{"compound": "freestanding (-101)-oriented monoclinic HfO2 (P21/c) thin film with a thickness of 8 cation layers", "system": "with 4 H2O taken up on each face per 35 Å² cell", "method": "PBEsol on r2SCAN+rVV10 geometries", "remark": "the same calculation in r2SCAN+rVV10 missed its lab check", "γ_surf (mean of both faces, relative to the crystal and free H2O at 0 K) [J m-2]": -0.67, "adsorption energy per H2O relative to the bare film (negative if favorable) [eV]": -1.174}
{"compound": "freestanding (100)-oriented monoclinic Hf0.5Zr0.5O2 (P21/c) thin film with a thickness of 6 cation layers", "system": "Hf and Zr in alternate planes, with 1 × (O replaced by 2 F) on each face per 27 Å² cell", "method": "HSE06 on r2SCAN+rVV10 geometries", "remark": "not checked against measurements", "γ_surf (mean of both faces, relative to the crystal and free HF and H2O at 0 K) [J m-2]": 0.35, "ΔE vs. bulk m-phase (P21/c) and free HF and H2O at 0 K [meV per cation]": 100.5, "reaction energy relative to the bare film per O replaced by 2 F, consuming HF and releasing H2O (negative if favorable) [eV]": -2.334, "absolute vacuum-level difference between the two surfaces [eV]": 0.13, "ionisation potential shift relative to the clean slab (measured from the bulk valence band maximum, averaged over the two faces) [eV]": 1.29}